First-principles data

Compound & Space group & Case & Functional & Remark & Result \\
\hline
Ag$_{2}$B$_{2}$S$_{3}$Se & C2, monoclinic & - & PBEsol & - & bulk modulus B$_{0}$ 96 GPa \\
cinnabar-type cadmium telluride & - & +2.4% equibiaxial strain in (10-10), other strain components zero & PET-MAD-S 1.6 (machine-learned potential) & - & lowest q = 0 optical phonon frequency ν$_{opt}$ (minus sign if imaginary) 31.21 1/cm \\
TiVC$_{2}$ & P6$_{3}$/mmc, hexagonal & - & MACE-MPA-0 (machine-learned potential) & - & mean atomic volume 9.5 Å³/atom \\
C54 RuAl$_{2}$ & - & +1% equibiaxial strain in (100), other strain components zero & MACE-MPA-0 (machine-learned potential) & without LO-TO splitting & ω$_{max}$(Γ) 356 1/cm \\
SrMg$_{2}$P$_{2}$ & I4/mmm, tetragonal & - & PBEsol & doubtful & static dielectric constant 34.2 \\
Na$_{3}$Cu$_{2}$AuC$_{6}$ & C2/m, monoclinic & - & SOGGA11 & - & mean atomic volume 20.9 Å³/atom \\
SrScSn & P4/nmm, tetragonal & - & PBEsol & - & length of lattice vector a 4.772 Å; length of lattice vector c 8.030 Å; D$_{calc}$ 4.564 g cm⁻³; mean nearest-neighbour distance 3.145 Å \\
CaAl$_{2}$O$_{4}$ (monocalcium aluminate) & P2$_{1}$/m, monoclinic & ε$_{biax}$ = -0.8% in the (001) plane & HSE06 & without LO-TO splitting & ω$_{max}$(Γ) 775 1/cm \\
PdCu$_{4}$ & I4/m, tetragonal & uniaxial strain ε = +1.5% along [001] & HSE06 & - & DOS near E$_{F}$ (about ±0.2 eV) 0.246 states/eV per atom; strain energy 0.663 meV per atom; σ (uniaxial, tension positive) 1.055 GPa \\
W2Rh2CuAl3 & P4mm & - & PET-MAD-S 1.6 (machine-learned potential) & without LO-TO splitting & ω$_{max}$(Γ) 379 1/cm \\
SrAgIBr5 & P1 & - & PET-OMAD-S (machine-learned potential) & - & shear modulus (VRH average) 4.71 GPa; isotropic Young's modulus in the Voigt–Reuss–Hill (VRH) scheme 12.31 GPa; highest zone-center phonon frequency of the computed cell 206.9 1/cm; SrAgBr$_{6}$–SrAgI$_{6}$ mixing energy (P-1 endmembers as reference) 20.52 meV per atom; Hill-averaged Poisson ratio 0.306; polycrystalline P-wave velocity 2.026 km/s \\
WVC$_{2}$ & Pmm2, orthorhombic & - & HSE06 & without LO-TO splitting & ω$_{max}$(Γ) 653 1/cm \\